First-principles data

am-InGaZnO4, In atom (bonded to 5 O at 2.06 to 2.28 Å), defect-free quenched configuration #1 by r2SCAN meta-GGA (remark: such values missed their lab check, which had only other elements; a learned potential made the glass) => indium-115 quadrupolar coupling C_Q -173 MHz, quadrupolar asymmetry parameter η_Q 0.79